Computed values

a-InGaZnO (In:Ga:Zn = 1:4:1), In atom (bonded to 5 O; 2.97 Å from the defect) at interstitial H (charge +1; as a hydroxyl; nearest metals Ga at 2.5 Å, Zn at 2.5 Å, In at 3.0 Å, Ga at 3.4 Å and In at 3.4 Å)
functional: LAK on r2SCAN geometries
remark: such values missed their lab check, which had only other elements; a learned potential made the glass
quadrupole coupling constant C_Q of ¹¹⁵In: 223 MHz

polar orthorhombic (Pca21) HfO2 with Pb on 6.25% of the cation sites and compensating vacancies on 3.12% of the O sites, stress-free, Hf30Pb2O62 SQS supercell, one configuration
functional: r2SCAN+rVV10
density: 10.485 g/cm^3
effective polar vibrational mode frequency: 300 cm⁻¹

Al-doped Si3Ge (P-4m2, 2.08% of Ge sites substituted, 2.5×10²⁰ cm⁻³), neutral dopants arranged periodically in an ordered alloy, fixed undoped r2SCAN cell, without spin-orbit interaction
functional: TASK on r2SCAN geometries
remark: not checked against measurements
dopant scattering strength for holes 0.08 eV from the band edge at scattering vector 0.40 Å⁻¹, as rms matrix element times cell volume: 220 eV Å³

a-InGaZnO (In:Ga:Zn = 1:3:2), O atom (bonded to 2 Ga and 1 Zn; 2.86 Å from the defect) at interstitial H (charge +1; as a hydroxyl; nearest metals Ga at 2.5 Å, In at 2.6 Å, Zn at 2.7 Å, Ga at 2.9 Å and Ga at 3.3 Å)
functional: r2SCAN
remark: such values missed their lab check; a learned potential made the glass
oxygen-17 quadrupolar coupling C_Q: 5.98 MHz
η (EFG): 0.30

wz-AlN:Mg,Ta with 16.7% Mg and 8.33% Ta as percentages of all cation sites, (0001)-oriented film at +2% biaxial strain, single Al36Mg8Ta4N48 special quasirandom structure
functional: LDA
remark: not checked against measurements
a lattice parameter: 3.227 Å
cell length c: 4.889 Å

ordered In0.125Al0.875N in Cm, monoclinic, point defect Be_Al, ordered alloy, 4b site with 4 N nearest neighbors at an average distance of 1.89 Å, Δμ_Be = -1.89 eV and Δμ_Al = -3.06 eV relative to the elemental phases
functional: r2SCAN with HSE06 band edges + a polaron self-interaction correction
remark: not checked against measurements
energy of formation for net charge 0 with the electron chemical potential at the VBM: 2.04 eV

MoCl* + * → Mo* + Cl* on Mo(321), with * a surface site
functional: r2SCAN+rVV10//rev-vdW-DF2
remark: this method puts whole depositions too far uphill
reaction energy with each species adsorbed separately: -0.05 eV

cubic diamond (C), diffusion of C-site B via C vacancies, path: the lowest for long-range travel, charge -2
functional: HSE06
remark: the pair may not be bound
migration energy barrier: 3.76 eV

otherwise H-passivated Si(110) surface, reaction SiH2CH3* → SiH* + CH4(g) (elimination from an adsorbed fragment; the group's CH3 leaves with one of its own H atoms) at two bonded surface atoms (Ge-SiH2CH3 and Ge-H), surface supercell of 1.25 nm²
functional: RPBE//r2SCAN+rVV10
remark: not checked against measurements
ΔE_rxn (separated products): 1.42 eV
surface reaction energy excluding product desorption: 1.50 eV
E_des of the gaseous product: -0.07 eV

scandium-doped GaN, hexagonal BN-like polymorph with planarity enforced, 50% cation-site doping, on a wurtzite-phase (0001) template at +2% epitaxial strain, single quasirandom Ga24Sc24N48 supercell
functional: LDA
remark: not checked against measurements
a lattice parameter: 3.426 Å
cell length c: 4.523 Å

TaN in P-6m2, hexagonal, WC prototype, [10-11] tensile loading, all other stresses zero
functional: RPBE
remark: not checked against measurements
engineering tensile strain at peak stress: 11.3 %

gaseous Ta(NtBu)(NH2)3⁻, doublet, anion of: triamido(tert-butylimido)tantalum
functional: ωB97X-D3(BJ)
remark: the ion is at best metastable
distance from the Ta centre to the nearest ligand N atom: 1.824 Å
longest Ta–N distance from the central atom to a ligand: 2.077 Å
smallest N–Ta–N bond angle: 82 deg
largest nitrogen–tantalum–nitrogen bond angle: 117 deg

gaseous ZrCl3(NMe2), name: trichloro(dimethylamido)zirconium
functional: r2SCAN-D4//ωB97X-D3(BJ)
remark: not checked against measurements; a structure keeps a stray imaginary mode
adiabatic ionization energy (AIE): 8.33 eV

the gas-phase reaction Hf(CH3)2Cp2 + cyclo[OSiH2OSiH2OSiH2OSiH2] → Hf(OSiH2OSiH2OSiH2OSiH2CH3)(CH3)Cp2, second reactant: a molecular model of a siloxane ring of four Si; surface modeled: silica
functional: ωB97X-D3(BJ)
Hirshfeld charge of the hafnium atom in the product: 0.58 e
Hirshfeld atomic charge of the silicon at the reaction centre in the product: 0.41 e

amorphous SiO2 with 4.1 OH/nm², band of the rock of CH3 bonded to Si (mixed with the motion of the slab's own bonds; antisymmetric Si-C stretch of CH3 bonded to Si; the 3rd highest in wavenumber of 3 such; one mode per cell) at the reacting site after the step O-H* + O-SiMe2(NMe2)* → (O)2SiMe2* + HNMe2 (earlier: SiMe2(NMe2)2 binds at O-H and loses NMe2 as HNMe2), simulation cell of 1.5 nm²
functional: PBEsol
remark: not checked against measurements; one small patch, and a learned potential made the glass; the product may have lower forms; less sure, as it couples to atoms that were held; rough, from few k-points
IR intensity per cell summed over both in-plane directions: 51 km/mol

Mg2TiIr5B2 in P4/mbm, r2SCAN structure
functional: HSE06 + Boltzmann transport with a constant relaxation time
remark: the same calculation in r2SCAN missed its lab check on Hall coefficients for a constant mean free path; the mean Hall coefficient's sign depends on the scattering that is assumed; so anisotropic that a polycrystal's value can lie far from the mean
ordinary R_H (B ∥ a, B → 0, 295 K): 4.57 ×10⁻¹⁰ m³/C
ordinary part of the weak-field Hall coefficient at 295 K for H//c (R_H < 0 if electron-like): -13.1 ×10⁻¹⁰ m³/C
direction-averaged ordinary low-field Hall coefficient R_H at 295 K (negative for electrons): -1.32 ×10⁻¹⁰ m³/C